DFT results

When Mg on Sn's site in rutile SnO2 in P42/mnm (charge -1, spin 1/2, about Cs symmetry, nucleus: O with 2 Sn at 2.14 to 2.17 Å and 1 Mg at 2.20 Å, with the most spin) is calculated with r2SCAN on HSE06 geometries, the ¹⁷O C_Q is -10.3 MHz and the Voronoi spin population of the atom is 0.729 electrons.
We ran optB88-vdW//rev-vdW-DF2 on SiCl3N(C(CH3)(NCH(CH3)2))(CH(CH3)2) adsorbed on Co/Si-terminated CoSi2(110) (remark: the same calculation in rev-vdW-DF2 missed its lab check; a lower, chelated state may have been missed) and found that its E_ads (negative if bound) is -0.71 eV and its E_form relative to CH₄, NH₃, SiH₄, HCl and H₂ gases is 2.82 eV.
When the Ag_Hf defect in baddeleyite-type HfO₂ (net spin 0 μB at charge +1 and 1 μB at charge 0) is calculated with DD-r2SCAN (remark: one charge is never the lowest (negative U)), the charge-state transition level (0/+) referenced to the VBM is 1.68 eV and the charge-state transition level (0/+) under the CBM is 4.90 eV.
We ran PBEsol + defect scattering theory on the ruthenium silicide RuSi in Pm3̄m, no. 221 (remark: not checked against measurements; may not be converged with the cell's size) and found that its dilute-limit residual resistivity increase per at.% of excess Ru, off-stoichiometry accommodated by vacancies on the Si sublattice is 16.7 μΩ-cm and its dilute-limit residual resistivity increase per at.% of excess Si, off-stoichiometry accommodated by vacancies on the Ru sublattice is 7.74 μΩ-cm.